DFT results

compound, case, theory, remark, result
vitreous Si₄O₅N₂, "reaction Si-O + H2 → Si-H + H-O of one molecule with one Si-O bond, pre-reactive complex, one typical scissile bond (1.63 Å), attack at Si bearing 2 O and 2 N, leaving-group O attached to 2 Si, angle at O of 152°", r2SCAN+rVV10, a learned potential made the glass, QTAIM charge of the attacked Si center 3.18 e; partial charge (Bader) on the leaving O -1.65 e; net atomic charge of the molecule's attacking H from Bader analysis -0.01 e; atoms-in-molecules (AIM) net charge of the transferred hydrogen 0.01 e
theta-Al₂O₃, "Hᵢ-v_Al complex, charge +1, spin 3/2, on the Al site with 4 O at a mean 1.77 Å, about Cs symmetry, nucleus: Al with 6 O at 1.84 to 1.96 Å, part of the defect, 3.49 Å from the atom with the most spin", HSE06, the isotropic part lacks core polarization, smallest-magnitude principal value of the ²⁷Al hyperfine tensor -19.4 MHz; ²⁷Al principal hyperfine constant Aii (middle in magnitude) -20.4 MHz; aluminum-27 A-tensor principal value with the largest magnitude -20.9 MHz